{"compound": "monoclinic Ga2O3", "system": "N–N defect pair (N_O–N_O), charge +1, spin 1/2, on the O site with 3 Ga at a mean 1.87 Å and the O site with 3 Ga at a mean 1.87 Å, about C2h symmetry, nucleus: Ga with 6 O at 1.91 to 2.12 Å, 4.35 Å from the atom with the most spin, mean of 4 alike", "method": "DFT-HSE06", "remark": "this charge is never the stable one", "⁶⁹Ga quadrupole coupling constant [MHz]": 14.5, "η_Q": 0.48, "Voronoi atomic spin population ρ [electrons]": 0.000}